{"compound": "antipolar orthorhombic (Pbca) Hf0.5Zr0.5O2 with Al on 6.25% of the cation sites, Y on 6.25% of the cation sites and compensating vacancies on 3.12% of the O sites", "system": "stress-free, one quasi-random Hf14Zr14Al2Y2O62 cell", "method": "r2SCAN+rVV10", "remark": "not checked against measurements", "shortest cell edge in the pseudocubic setting [Å]": 5.032, "intermediate axis length of the pseudocubic unit cell [Å]": 5.065, "longest pseudocubic lattice constant [Å]": 5.212}
{"compound": "antipolar orthorhombic Pbca HfO2 with a titanium cation fraction of 6.25%", "system": "epitaxially strained to the (111) plane of the polar phase at +1% biaxial strain, in its own lowest-energy orientation, single Hf30Ti2O64 SQS", "method": "DFT-r2SCAN", "remark": "not checked against measurements", "shortest cell edge in the pseudocubic setting [Å]": 5.017, "intermediate axis length of the pseudocubic unit cell [Å]": 5.069, "longest pseudocubic lattice constant [Å]": 5.246}
{"compound": "P21/c ZrO2 co-doped with 6.25% La on the cation sublattice and 3.12% F on the anion sublattice", "system": "zero external stress, random alloy modelled by one Zr30La2O62F2 SQS", "method": "DFT-HSE06", "remark": "not checked against measurements", "shortest cell edge in the pseudocubic setting [Å]": 5.201, "intermediate axis length of the pseudocubic unit cell [Å]": 5.231, "longest pseudocubic lattice constant [Å]": 5.363}
{"compound": "tetragonal (P42/nmc) ZrO2 with Ti on 12.5% of the cation sites", "system": "clamped to the polar phase's (111) plane at 0% biaxial strain, in its own lowest orientation, one quasi-random Zr28Ti4O64 cell", "method": "DFT-PBEsol", "remark": "not checked against measurements; the tetragonal cell is distorted, and is tetragonal only on average", "shortest cell edge in the pseudocubic setting [Å]": 5.038, "intermediate axis length of the pseudocubic unit cell [Å]": 5.048, "longest pseudocubic lattice constant [Å]": 5.235}
{"compound": "tetragonal (P42/nmc) Hf0.5Zr0.5O2 with Ga on 6.25% of the cation sites and compensating vacancies on 1.56% of the O sites", "system": "clamped to the polar phase's (111) plane at -1% biaxial strain, in its own lowest orientation, one quasi-random Hf15Zr15Ga2O63 cell", "method": "DFT-r2SCAN", "remark": "not checked against measurements; the tetragonal cell is distorted, and is tetragonal only on average", "shortest cell edge in the pseudocubic setting [Å]": 5.071, "intermediate axis length of the pseudocubic unit cell [Å]": 5.086, "longest pseudocubic lattice constant [Å]": 5.199}
{"compound": "antipolar orthorhombic (Pbca) ZrO2 with Sn on 3.12% of cation sites and uncompensated O vacancies on 3.12% of O sites", "system": "zero external stress, random alloy modelled by one Zr31SnO62 SQS", "method": "DFT (LDA)", "remark": "not checked against measurements", "shortest cell edge in the pseudocubic setting [Å]": 4.967, "intermediate axis length of the pseudocubic unit cell [Å]": 5.047, "longest pseudocubic lattice constant [Å]": 5.215}
{"compound": "Sr:HfO2 in the antipolar Pbca phase, 6.25 cation% Sr, with compensating V_O on 3.12% of O sites", "system": "zero external stress, random alloy modelled by one Hf30Sr2O62 SQS", "method": "DFT-PBEsol", "remark": "not checked against measurements", "shortest cell edge in the pseudocubic setting [Å]": 5.025, "intermediate axis length of the pseudocubic unit cell [Å]": 5.121, "longest pseudocubic lattice constant [Å]": 5.206}
{"compound": "tetragonal (P42/nmc) phase of Hf0.5Zr0.5O2 doped with Sr on 3.12% of cation sites, with 1.56% of the O sites vacant for charge compensation", "system": "epitaxially strained to the (111) plane of the polar phase at -2% biaxial strain, in its own lowest-energy orientation, single Zr16Hf15SrO63 SQS", "method": "r2SCAN+rVV10", "remark": "not checked against measurements; the tetragonal cell is distorted, and is tetragonal only on average", "shortest cell edge in the pseudocubic setting [Å]": 5.094, "intermediate axis length of the pseudocubic unit cell [Å]": 5.104, "longest pseudocubic lattice constant [Å]": 5.136}